Computed values

Formula & Space group & System & Functional & Result \\
\hline
Cd4ZnSe2Te3 & Imm2, No. 44 & - & DFT (PBEsol) & lattice constant a 4.425 Å; lattice constant b 4.426 Å; lattice constant c 31.13 Å; density 5.751 g/cm³; mean distance to the nearest neighbour 2.678 Å \\
Ge3Si2 & R3m & +1.5% biaxial strain in the (100) plane & GFN1-xTB (tight binding) & energy relative to the unstrained cell 4.820 meV/atom; mean in-plane stress, positive in tension 2.132 GPa \\